{"formula": "LiSr2Fe2N3", "sg": "C2/c", "case": "neutral Fe-on-Sr antisite, 32-atom cell, from the pure elements", "xc": "SOGGA", "remark": "doubtful: it includes the strain energy of another functional's geometry", "formation energy [eV]": 3.75}